First-principles data

RPBE predicts that Hf segregant at the Ti-terminated Cu(111)/TiN(111) coincidence interface (1 solute per 0.66 nm², 4:3 surface unit cell match, twist angle 30°, TiN strain -2.4% and -2.4%) (remark: not checked against measurements; an idealized interface, with no sites tried inside the TiN) has a solute segregation energy to the lowest-energy site from a substitutional site in bulk Cu (negative if bound) of -0.13 eV.
harmonic transition-state theory on optB88-vdW//rev-vdW-DF2 predicts that the elementary step HCOOH* → CHOH* + O* on the Rh(111) surface precovered by 2.5 Me-amd nm⁻² (1.57 nm² cell, Me-amd: N,N'-dimethylacetamidinate) (remark: the same calculation in rev-vdW-DF2 missed its lab check on clean surfaces' barriers; the barrier may be too high, as the path starts above the reactants' lowest state) has a log10 of the forward rate constant in s⁻¹ at 200 °C of -0.4, a log10 of the forward rate constant in s⁻¹ at 300 °C of 1.6, a log10 of the forward rate constant in s⁻¹ at 400 °C of 3.0 and a log10 of the reverse rate constant in s⁻¹ at 300 °C, per site at unit coverages of 5.3.
HSE06 gives N on O's site in ZrSiO4 (I41/amd) a r_min(N–O), charge state q = +5 of 1.15 Å, a distance of the N atom from the lattice site, charge +5 of 1.65 Å, a r_min(N–O), charge state q = +4 of 1.15 Å, a distance of the N atom from the lattice site, charge +4 of 1.26 Å, a r_min(N–Si), charge state q = 0 of 1.71 Å and a distance of the N atom from the lattice site, charge 0 of 0.01 Å.
ωB97X-D3(BJ) predicts that gaseous Hf(NMe2)3(OAc) (name: (acetato)tris(dimethylamido)hafnium) has a shortest distance from the central hafnium atom to a ligand nitrogen atom of 2.032 Å, a maximum Hf–N distance (central atom to ligand) of 2.047 Å, a shortest distance from the central hafnium atom to a ligand oxygen atom of 2.246 Å, a maximum Hf–O distance (central atom to ligand) of 2.252 Å, a minimum N-Hf-N angle of 104 ° and a largest N–Hf–N bond angle of 113 °.
optB86b-vdW on r²SCAN geometries predicts that Y_{Ti} in Ti2CN (I4_1/amd) (ordered phase of the alloy) (remark: not checked against measurements) has a dissolution energy of Y with elemental bulk Y and Ti as reference states of 2.26 eV.
ωB97M-V/SMD//B3LYP-D4 with no outer waters predicts that the equilibrium [Sb(OH)6]⁻ + C4H6O6 ⇌ [Sb(C4H4O6)(OH)4]⁻ + 2 H2O in aqueous solution (ligand, in any protonation state: L-tartrate) (remark: not checked against measurements, and ωB97M-V/SMD's mean absolute error on binding constants is 9.3 log units) has a logarithmic equilibrium constant log K at 25 °C of 9.4 and a standard Gibbs free energy change for the reaction at 25 °C of -53.6 kJ/mol.
r²SCAN predicts that fluorine substituting for oxygen in amorphous gallium zinc oxide with Ga:Zn = 1:5 (remark: a learned potential made the glass; not checked against measurements) has a standard deviation over sites of the reaction energy for filling the O vacancy from ½F2 (charge 0 when empty, +1 when filled, Fermi level at the CBM) of 0.33 eV.
RPBE on r²SCAN geometries gives vacancy-assisted iridium migration in MoP (P-6m2) (substitutional on the P site, paired with a P vacancy, chemical potentials limited by the elemental phases or spontaneous vacancy formation, competing compounds neglected) (remark: the same calculation in r2SCAN missed its lab check; an upper bound; diffusion in real samples may be far faster) a diffusion activation energy at the equilibrium vacancy concentration under Mo-rich conditions of 2.85 eV and a diffusion activation energy at the equilibrium vacancy concentration under P-rich conditions of 4.11 eV.